Simulation summary

Calculations on MoW7Se16 in P-6m2 with r2SCAN yield an electron-phonon coupling λ with 0.05 electrons per atom in r2SCAN of 0.99, a logarithmic mean energy of the phonons that couple with 0.05 electrons per atom in r2SCAN of 10.1 meV, a superconducting temperature by anisotropic theory with 0.05 electrons per atom in r2SCAN of 8.0 K and a superconducting temperature with 0.05 electrons per atom in r2SCAN of 8.1 K.